Calculated properties

SnGeSi4 (space group No. 8), phosphorus substitutional on silicon (site 3 of 8), substitution level 1/24
functional: PBEsol
substitution energy: 0.09 eV

Sc2TiSiO7 (space group No. 8)
functional: RPBE
remark: doubtful: it includes the strain energy of another functional's geometry
energy of mixing from Sc2Si2O7 and Sc2Ti2O7 in the C2/m structure: 6.123 meV/atom

Mg (space group No. 225), (311) slab, 9.5 Å thick
functional: WC
density of states within about 0.2 eV of the Fermi level: 0.522 states/eV per atom

Ga3AsSb2 (space group No. 119), neutral gallium vacancy defect (next to 4 Sb), simulation box of 30 atoms
functional: PBEsol
mean outward shift of the defect site's first shell of neighbours: -0.420 Å
largest shift of a host atom: 0.427 Å